α-aluminum(III) oxide (R$\bar{3}$c), iridium in an interstitial position, charge +2, spin 1/2, about Ci symmetry, nucleus: Ir with 6 O at 2.03 to 2.22 Å and 2 Al at 2.29 Å, part of the defect and with the most spin by r2SCAN on HSE06 geometries (remark: transition-metal guests' couplings missed their lab check; the orbital term is left out, and may be large; the isotropic part lacks core polarization; in a test radical the isotropic part was over 25% off the all-electron value) → axial ¹⁹³Ir hyperfine coupling b (A∥ = a + 2b) 16.4 MHz
wurtzite ZnO (P63mc), Ir on Zn's site, charge +1, spin 1, about Cs symmetry, nucleus: Ir with 5 O at 2.01 to 2.14 Å, part of the defect and with the most spin by r2SCAN on HSE06 geometries (remark: transition-metal guests' couplings missed their lab check; the orbital term is left out, and may be large; the isotropic part lacks core polarization; in a test radical the isotropic part was over 25% off the all-electron value) → axial ¹⁹³Ir hyperfine coupling b (A∥ = a + 2b) -18.8 MHz